Calculated properties

Task: estimate the r2SCAN+rVV10 result for FeGa4N5 in I-4m2.
Answer: volume 11.3 Å³/atom